Within r²SCAN, N on O's site next to N on O's site in InGaZnO4 (space group P2/m) (with its cations ordered, in its lowest form at each charge) (remark: the spin is unsure; its two charges lie on unlike sites or axes; not checked against measurements) is found to have a transition level ε(+2/+1) measured from the VBM of 1.02 eV, a pressure dependence of the (+2/+1) level above EV, d(ET − EV)/dP of -54 meV/GPa and a shift per unit pressure of the (+2/+1) trap depth measured from the conduction band edge, EC − ET of 74 meV/GPa.

Within HSE06 ΔSCF on r2SCAN+rVV10 geometries, a C atom (in C4H12NSi; bonded to 3 H and C; one of 3 alike) of the adsorbed product of the step O-H* + SiH2(NHtBu)2 → O-SiH2(NHtBu)* + tBuNH2 on α-cristobalite SiO2(101) with 4.9 single silanols per nm² (coverage 0.61 per nm²) (remark: not checked against measurements; the product may have lower forms) is found to have a core-level C 1s binding-energy shift (relative to C bonded to 3 H and C in gaseous SiH2(NHtBu)2) of 0.14 eV.

atomic I adsorbed on Ni-terminated δ-Ni2Si(100) (axes b < a < c) precovered with 6.7 I per nm² (1.05 nm² of surface per periodic cell) was studied in RPBE//rev-vdW-DF2 (remark: the same calculation in rev-vdW-DF2 missed its lab check on clean surfaces), where its energy of adsorption (negative = exothermic) equals -1.26 eV and its ΔΔE_ads vs. clean surface (positive = weaker binding) equals 1.28 eV.

Ta-Si divacancy in TaSi2 (space group P6222) was studied in RPBE (remark: the same calculation in r2SCAN missed its lab check on diffusion in compounds; a lower path may exist), where its migration barrier in the basal plane equals 2.75 eV, its activation enthalpy of diffusion perpendicular to c, ΔHf + ΔHm, at stoichiometry and 300 °C equals 6.27 eV, its migration barrier along c equals 2.75 eV and its activation energy for diffusion along c (formation + migration), stoichiometric crystal at 300 °C equals 6.27 eV.

the dissociation step *Ru(C2H5)(CO) → *Ru(CO) + *C2H5 on the (10-11) facet of Ru was studied in optB88-vdW//rev-vdW-DF2 (remark: the same calculation in rev-vdW-DF2 missed its lab check), where its intrinsic activation energy of the surface step, from the adsorbed reactant equals 0.19 eV.

The reaction [C2H3O2]* + Hf(MeCp)2Me(OMe) → Me* + [C2H3O2]Hf(MeCp)2(OMe) (Hf(MeCp)2Me(OMe) = methoxo(methyl)bis(methylcyclopentadienyl)hafnium) at a full inhibitor layer of acetic acid (bound by AcOH + NH2* → C2H3O2* + NH3; 4.3 per nm²) on a-Si3N4 with 4.3 NH2/nm² and 4.3 NH/nm² (cell footprint 1.16 nm²) was studied in r2SCAN+rVV10 (remark: not checked against measurements; its edge-sharing tetrahedra may be unusually reactive; one patch of a glass that a learned potential made; the separated products may be too high; the slab has a lower form), where its overall energy change of reaction from isolated reactants to isolated products equals -0.50 eV.

wurtzite GaN with Mg on 25% of the cation sites and Sn on 25% of the cation sites (stress-free, one quasi-random Ga24Mg12Sn12N48 cell) was studied in r²SCAN (remark: not checked against measurements), where its a lattice parameter equals 3.309 Å and its c-axis lattice parameter equals 5.330 Å.

Within ωB97X-D3(BJ), gaseous CF3CF=CHF⁺ (doublet, cation of: (Z)-1,2,3,3,3-pentafluoropropene) is found to have a least positive Hirshfeld partial charge among the fluorine atoms of -0.01 e, a maximum Hirshfeld partial charge among the F atoms of 0.10 e, a total Hirshfeld charge of the CH moiety of 0.40 e, a minimum Hirshfeld atomic charge among C atoms with no attached H of 0.19 e, a highest Hirshfeld charge among C atoms not bonded to H of 0.25 e and a lowest Hirshfeld spin population on a single F atom of 0.01.

Si_i in orthorhombic IrSi (space group Pnma, No. 62) was studied in r²SCAN (remark: this method missed its lab check on diffusion in compounds; the perfect crystal would probably distort at 0 K; a lower path may exist; the crystal distorts easily, so it may depend on the cell; may not be converged with the cell's size), where its activation energy for diffusion along a (formation + migration), stoichiometric crystal at 300 °C equals 4.34 eV.

the reaction MoO2Cl2* + SiCl3* → MoO2Cl* + SiCl4* on Mo/Si-terminated tetragonal MoSi2(110) was studied in rev-vdW-DF2 (remark: this method missed its lab check), where its E_act vs. separately adsorbed reactants equals 0.78 eV.

Within HSE06, Zr_Hf in tetragonal HfO2 (remark: this charge state isn't settled) is found to have a nearest-neighbour distance dNN of Zr (neighbour: O), charge +2 of 2.01 Å, an off-centre displacement of the Zr atom at charge +2 of 0.30 Å, a nearest-neighbour distance dNN of Zr (neighbour: O), charge 0 of 2.06 Å, an off-centre displacement of the Zr atom at charge 0 of 0.01 Å, a nearest-neighbour distance dNN of Zr (neighbour: O), charge -4 of 2.20 Å and an off-centre displacement of the Zr atom at charge -4 of 0.41 Å.

Within r²SCAN, the 12 non-hydroxyl O atoms (those within 4 Å of the defect) at interstitial H (charge +1; as a hydroxyl; nearest metals Zn at 2.5 Å, Zn at 2.6 Å, Zn at 2.6 Å, Zn at 2.9 Å and Zn at 3.0 Å) in amorphous In-Ga-Zn-O (In:Ga:Zn = 1:1:2) (remark: not checked against measurements; a learned potential made the glass; includes a lasting rearrangement of the glass; without the cell's charged background, about 0.2 eV higher per unit of positive charge) is found to have a site-averaged initial-state O 1s CLBE shift relative to the same sites without the defect of 0.06 eV.